DFT results

| Formula | Symmetry | Functional | Shortest Ca nearest-neighbour distance [Å] | Longest Ca bond length in the first coordination shell [Å] |
|---|---|---|---|---|
| Ca5CdO6 | No. 8 | DFT-PBEsol | 2.259 | 2.398 |
| ordered Ba0.5Ca0.5Sb2 | No. 6 | DFT-PBE | 3.322 | 3.608 |